First-principles data

Task: estimate the r²SCAN+rVV10 result for monolayer arsenene on Bi(01-12).
Answer: unrelaxed work of separation 0.338 J/m², spacing 3.352 Å, work function of the contact 4.145 eV and change of vacuum level on adding the sheet 0.156 eV

Q: What does DFT-r2SCAN give for Er3Si5 on Si(001), with segregated O?
A: The interface energy is 0.00 J/m².

Task: estimate the DFT-r2SCAN result for the Ti host with Co solute at T = 500 K.
Answer: free energy of segregation to grain boundaries -0.708 eV, segregation energy at the deepest site -1.037 eV and volume added per dissolved atom -6.716 Å³

Task: estimate the r²SCAN with HSE06 band edges result for Rh2Ge deposited on Si(110).
Answer: electron barrier 0.47 eV and hole barrier 0.65 eV

Q: What does r²SCAN+rVV10 with HSE06 band edges give for the pyrochlore Gd2Sn2O7(110)/orthorhombic BaMgF4(010) interface (remark: 4f levels left out)?
A: The valence offset (film less substrate) is 2.54 eV and the conduction offset (film less substrate) is -2.37 eV.

Task: estimate the DFT-r2SCAN result for Ti3Ga deposited on AlN(000-1).
Answer: interface energy 1.52 J/m²

Task: estimate the HSE06 + SOC result for the AlSb0.8125P0.1875–GaSb heterointerface, (001) orientation, at the in-plane lattice constant of GaSb.
Answer: electron barrier from the first layer into the second -0.184 eV, hole barrier from the first layer into the second -0.534 eV, calculated first layer's gap 1.307 eV and calculated second layer's gap 0.589 eV

Task: estimate the r²SCAN+rVV10 result for cubic Gd2O3(110)/sulvanite-type Cu3TaTe4(110).
Answer: work of separation 0.84 J/m², shortest distance across 1.91 Å and interface dipole -1.17 eV

Q: What does DFT-r2SCAN give for VAu2 deposited on CdS(10-10)?
A: The interface energy is 0.87 J/m².

Task: estimate the r²SCAN+rVV10 with HSE06 band edges result for a fcc Co(100) contact to cubic FeS2(100) (remark: this method failed a lab check: a barrier's change between two metals on one substrate).
Answer: electron barrier 0.34 eV and hole barrier 1.90 eV

Q: What does r²SCAN with HSE06 band edges give for largely disordered IrSc on Al2O3, with 7 interfacial O atoms per nm² (remark: a learned potential made the glass; doubtful)?
A: The hole barrier is 4.471 eV.

Q: What does HSE06 + SOC give for the Hg0.0625Zn0.125Cd0.8125S–Hg0.0625Zn0.9375S0.375Te0.625 heterointerface, (001) orientation, at the in-plane lattice constant of InP?
A: The electron barrier from the first layer into the second is 0.742 eV, the hole barrier from the first layer into the second is -1.032 eV, the calculated first layer's gap is 1.990 eV and the calculated second layer's gap is 1.700 eV.

Task: estimate the DFT-HSE06 result for O in place of N at the interface of AlN on GaN(0001) (2.85×10¹⁴ per cm²).
Answer: segregation energy (from the interior of GaN) 0.12 eV, segregation energy (from the interior of AlN) -0.43 eV and partition energy (inside AlN less inside GaN) 0.55 eV

Task: estimate the DFT-r2SCAN result for La in place of Ni at the interface of NiSi(101) on Si(111) (1.95×10¹⁴ per cm²) (remark: another sort of site lies lower; a lone dopant may differ; an idealized interface; this method failed its lab check).
Answer: energy relative to the main interface site (as an interstitial, in the interface) 0.02 eV, energy relative to the main interface site (in place of Ni, in the interface) 0.00 eV, energy relative to the main interface site (in place of Ni, in the second atomic layer of NiSi) 0.29 eV, energy relative to the main interface site (in place of Ni, in the interior of NiSi) 3.84 eV and energy relative to the main interface site (in place of Si, in the interior of NiSi) 3.21 eV

Task: estimate the r²SCAN+rVV10 result for bilayer ZrGeTe4.
Answer: normal stiffness 40.7 GPa/nm, shear stiffness 23.8 GPa/nm and gap between the layers' outermost nuclei 0.617 Å

Q: What does DFT-r2SCAN give for AuGa2 deposited on CdZnTe2(001)?
A: The interface energy is 0.56 J/m².